| compound | space group | method | workfunction [eV] |
|---|---|---|---|
| monoclinic Nd$_{2}$Rh$_{4}$In$_{3}$ (31$\bar{2}$) surface | C2/m | DFT-r2SCAN | 3.65 |